First-principles data

Formula & Symmetry & System & Theory & Remark & Result & observed \\
\hline
InTe & Cmcm & - & r²SCAN+rVV10 & - & total magnetic moment per atom 0.00 Bohr magnetons per atom & - \\
Ca$_3$Sc$_4$O$_9$ & R3 & - & DFT (r2SCAN) & - & bulk modulus K 147 GPa & - \\
Tc$_3$RuO(0001) surface & P$\bar{3}$m1 & - & DFT (r2SCAN) & - & E$_{vac}$ − E$_F$ 6.92 eV & - \\
Sr$_2$CoNbO$_6$ & Fm$\bar{3}$m & - & DFT (r2SCAN) & - & mean atomic volume 11.7 Å³ per atom & - \\
CaCO3 & R3m & (01-12) surface & DFT (r2SCAN) & perhaps lowered by a distortion & surface formation energy 0.55 J m-2 & CaCO3 (R-3c): surface energy 0.23 J/m² (single crystal, 298 K) \\
Th$_5$AgIn$_2$ & I4/mcm & - & DFT (r2SCAN) & - & total magnetic moment per atom 0.00 Bohr magnetons per atom & - \\
K$_4$BaO(CN$_2$)$_2$(001) surface & C2/m & - & DFT (r2SCAN) & - & surface formation energy 0.26 J m-2 & - \\
LaInS$_3$ & Pnma & - & DFT (r2SCAN) & - & ionisation energy of a hydrogen-like donor 54.7 meV; effective donor Bohr radius a$_D$ 5.8 Å; static permittivity ε$_s$ in the screened Coulomb potential of a point charge 23.1 & - \\
MnMo$_2$O$_4$ & Fd$\bar{3}$m & - & r²SCAN+U & the magnetic order is undecided & total magnetic moment per atom 0.00 Bohr magnetons per atom & - \\
GdRh$_3$(01$\bar{1}$5) surface & R$\bar{3}$m & - & DFT (r2SCAN) & - & E$_{vac}$ − E$_F$ 3.90 eV & - \\
Li$_3$AgBi$_4$Se$_8$ & R$\bar{3}$m & - & r²SCAN+rVV10 & - & ρ 6.86 g/cm³; signed distance to the hull of all other phases (positive above) 4 meV atom⁻¹; E$_{coh}$ 3.18 eV atom⁻¹ & - \\
Hf$_3$Sn$_2$S$_8$ & Pbam & - & hybrid DFT (HSE06) & - & theoretical energy gap 1.39 eV & - \\